{"compound": "ordered Cs0.5K0.5GeSb", "space_group": "P3m1, trigonal", "method": "PBEsol", "optical constant k at λ = 193 nm": 1.808}
{"compound": "TiMo2SiC4", "space_group": "P3m1, trigonal", "method": "optB86b-vdW", "near-Fermi-level density of states (DOS, window half-width ≈ 0.2 eV) [states/eV per atom]": 0.528}
{"compound": "LiLa2FeO6", "space_group": "R-3", "system": "-1% biaxial strain in the (11-20) plane", "method": "r²SCAN+rVV10", "remark": "not the ground state", "maximum spin magnetic moment on a single atom [μB]": 2.436, "strain energy E_s [meV per atom]": 1.826, "mean in-plane normal stress in the tension-positive convention [GPa]": -2.753}
{"compound": "ordered Rb1.5K0.5ZnPb", "space_group": "Pm, monoclinic", "system": "(001) in-plane biaxial strain of -2.25%, no out-of-plane cell relaxation", "method": "PBEsol", "theoretical min. direct gap [eV]": 0.480}